Formula; Space group; Functional; DOS at the Fermi level [per eV per atom]
Cs₂Tl₃Bi; C2/c; DFT (r2SCAN); 0.38
MnRh2Pt; P4/mmm; DFT (r2SCAN); 0.69
ScZnGa₅; P4/mmm; DFT (r2SCAN); 0.26
RbYbInTe3; Cmcm; r2SCAN+rVV10; 0.54
HfZr₂Al; P4/mmm; DFT (r2SCAN); 0.98
V₂MnPd₆; C2/m; DFT (r2SCAN); 0.90
ErPtGe; Pnma; DFT (r2SCAN); 0.37
ScCmO₄; P4/mmm; DFT (r2SCAN); 0.31
Ru₅PtAl₆; Immm; DFT (r2SCAN); 0.64
Sc7Hf2; P-31m; DFT (r2SCAN); 1.10
MgAg₂ZnAl; P3m1; DFT (r2SCAN); 0.25
MgPdAgIn; F-43m; DFT (r2SCAN); 0.28
WFe6Al5; Cmmm; DFT (r2SCAN); 0.52
Sr₃Pd₇In₂; R3̄m; DFT (r2SCAN); 0.40
Ac4Rh3; C2/m; DFT (r2SCAN); 0.59
In7SnBi2; P-1; r2SCAN+rVV10; 0.45
LaIrIn₅; P4/mmm; DFT (r2SCAN); 0.33
YZn₂; Fd3̄m; DFT (r2SCAN); 0.52
Pd7Zn; Fm-3m; DFT (r2SCAN); 1.36
La₄ThP₅; I4/m; r2SCAN+rVV10; 0.22
La2CoCu3Ge4; P-4m2; DFT (r2SCAN); 0.39
half-Heusler MnPtSn; -; DFT (r2SCAN); 0.56
V₁₃Mn₂; P1̄; DFT (r2SCAN); 1.14
Ca2Ru2Ge2C; C2/m; DFT (r2SCAN); 0.34